First-principles data

Compound	Case	Functional	Remark	E$_{ad}$ (negative values indicate attraction to the surface) [eV]
Ti(OEt)4 adsorbed on α-cristobalite SiO2(101) with 4.9 single silanols per nm²	molecularly adsorbed at 0.61 per nm²	HSE06-D3//r2SCAN+rVV10	the same calculation in r2SCAN+rVV10 missed its lab check; counts from the monomer, though the vapour can be largely dimers	-1.41
Si(nPr)Cl3 adsorbed on hydroxylated monoclinic HfO2(-111), with 2.3 terminal OH and 2.3 bridging OH per nm²	coverage 0.76 per nm², intact	HSE06-D3//r2SCAN+rVV10	not checked against measurements; at best metastable, as a reacted form is lower in r2SCAN+rVV10	-1.59
AlCl3 adsorbed on Si(100)-(2×1), with one Br on each dimer atom	coverage 0.85 per nm², intact	RPA@PBEsol//r2SCAN+rVV10	not checked against measurements; counts from the monomer, though the vapour can be largely dimers	-0.38